DFT results

harmonic transition-state theory on r²SCAN+rVV10//rev-vdW-DF2 run on the reaction AlH(N(CH3)2)* → AlH* + N(CH3)2* on Al-terminated θ-CuAl2(001) (remark: the same calculation in rev-vdW-DF2 missed its lab check on barriers; the surface itself rearranges) finished: log10 kf(200 °C) in s⁻¹ = 1.8, log10 kf(300 °C) in s⁻¹ = 3.9, log10 kf(400 °C) in s⁻¹ = 5.4, log10 of the backward rate constant in site⁻¹ s⁻¹ at 300 °C and unit coverages = 5.6
LAK with a full core hole on r²SCAN geometries run on In-Ga-Zn oxide (amorphous, 1:3:2 metal atomic ratio), O atom (neighbours Zn at 1.97 Å (which has 4 O), Zn at 2.00 Å (4 O), Zn at 2.07 Å (4 O), In at 2.09 Å (5 O)), no defects, quench #4, broadening = 1 eV, energy calibrated to expt. ZnO peak (remark: not checked against measurements; a learned potential made the glass) finished: O K-edge absorption cross section at the 1st of 3 peaks = 0.91 Mb, X-ray absorption cross-section σ at the 2nd of 3 O K-edge peaks = 0.98 Mb, O K-edge XANES intensity at the top of peak 3 of 3 (as a cross section) = 0.41 Mb
CCSD(T)//ωB97X-D3(BJ) run on the gas-phase dissociative electron attachment e⁻ + AlMe3(PH3) → AlMe3⁻ + PH3 (remark: not checked against measurements) finished: thermodynamic threshold energy at 0 K = 0.44 eV
ωB97X-D3(BJ) run on gaseous YI⁺, doublet, cation of: yttrium monoiodide finished: distance between Y and I = 2.618 Å
RPBE-D3//r²SCAN+rVV10 run on Si(OEt)4 adsorbed on Si(100)-(2×1), with one Cl on each dimer atom, adsorbed without dissociation, 0.85/nm² (remark: not checked against measurements) finished: adsorption energy (negative if bound) = -0.53 eV
PBE0-D3(BJ)//ωB97X-D3(BJ) run on gas-phase dissociation Co(CO)2(NO)(NCMe) → Co(CO)2(NO) + MeCN, NCMe: acetonitrile (remark: not checked against measurements) finished: BDE at 0 K = 0.97 eV
HSE06-D3(BJ)//r²SCAN+rVV10 run on gaseous InI3 (remark: only r2SCAN+rVV10 has a lab check's verdict) finished: E_dim per dimer (negative = bound) = -1.17 eV
r²SCAN+rVV10 run on amorphous SiO2 with 4.1 OH/nm², reaction O-H* + (O)2Si(OEt)2* → (O)3Si(OEt)* + EtOH (later ligand exchange; following O-H* + Si(OEt)4 → O-Si(OEt)3* + EtOH and then O-H* + O-Si(OEt)3* → (O)2Si(OEt)2* + EtOH; the grafted Si is bonded to two O of the surface), slab model with a 1.45 nm² lateral cell (remark: not checked against measurements; one patch of a glass that a learned potential made) finished: reaction energy to separated products at the most favourable site found = 1.58 eV
ωB97M-V//ωB97X-D3(BJ) run on gas-phase dissociation Sn(OMe)2⁻ → Sn(OMe)⁻ + OCH3 (remark: not checked against measurements) finished: 0 K dissociation energy = 3.26 eV
transition-state theory on optB88-vdW//r²SCAN+rVV10 run on amorphous Al2O3 with 7.2 OH/nm², reaction O-H* + SiH2Cl2 → O-SiH2Cl* + HCl, A = 1.11 nm², P = 10 Pa (remark: r2SCAN+rVV10 missed its lab check on sticking probabilities; one patch of a glass that a learned potential made; other bonds change too; the saddle covers only part of the step; the slab has a lower form) finished: log10 of the back-reaction rate constant in s⁻¹ at 250 °C = 7.3, log10 of the reactive sticking probability at 250 °C = 0.0
r2SCAN meta-GGA run on amorphous In2O3, O atom (bonded to 4 In; 3.68 Å from the defect) at an O vacancy (charge 0; the missing O was bonded to 3 In; nearest metals In at 1.7 Å, In at 2.1 Å, In at 2.3 Å, In at 3.3 Å and In at 4.0 Å) (remark: such values missed their lab check; a learned potential made the glass; the structure isn't a minimum in HSE06; it may ionize in a larger cell) finished: C_Q(¹⁷O) = 4.52 MHz, EFG asymmetry parameter η = 0.53
PBE0-D3(BJ)//ωB97X-D3(BJ) run on gaseous Sn(OtBu)⁻, triplet, anion of: (tert-butoxo)tin (remark: the singlet is spin-contaminated, so the true gap is probably about twice this) finished: E(singlet) − E(triplet) = 0.21 eV
HSE06 on r²SCAN geometries run on In-Ga-Zn oxide (amorphous, 1:2:1 metal atomic ratio), In atom (neighbours O at 2.13, 2.13, 2.14, 2.16, 2.22 and 2.44 Å; nearest metal Zn at 3.02 Å; 3.61 Å from the defect) at an O vacancy (charge +1; the missing O was bonded to 3 Ga; nearest metals Ga at 1.8 Å, Ga at 1.9 Å, Ga at 2.1 Å, Zn at 2.7 Å and Ga at 3.6 Å) (remark: a learned potential made the glass; this form is never the stable one in HSE06) finished: Ns↑ − Ns↓ in the atom's PAW sphere = 0.002 electrons, atomic p spin population (PAW sphere) = 0.002 electrons, local d spin magnetization in the PAW sphere = 0.001 electrons
CCSD(T)//ωB97X-D3(BJ) run on homogeneous gas-phase silylation step SnCl2 + SiH4 → Sn(SiH3)Cl + HCl (remark: not checked against measurements) finished: 298 K reaction enthalpy = 132.9 kJ/mol
ωB97M-V//ωB97X-D3(BJ) run on gas-phase dissociation HfCl4(NHMe2) → HfCl4 + HNMe2 (remark: not checked against measurements) finished: BDE at 0 K = 1.15 eV
HSE06 hybrid DFT run on normal As–As bond in the vicinity of the In0.5Ga0.5As(001)/Al2O3 interface (In0.5Ga0.5As with As termination), 1.2 Å into the In0.5Ga0.5As from interface 2, the lower As-terminated (001) face of In0.5Ga0.5As against Al2O3, at a site bonded to 1 Al + 1 As + 1 Ga + 1 In (remark: one site in one model; one charge is only metastable; a lower state of another sort isn't counted; includes a wider rearrangement of the stack; this method missed its lab check; includes rebonding) finished: optical (vertical) defect level for charge +1 → 0, referenced to the valence band edge of In0.5Ga0.5As = 0.45 eV, reorganization energy in the final charge state, q = +1 → 0 = 0.67 eV, ΔQ (+1/0) = 19.4 amu^½ Å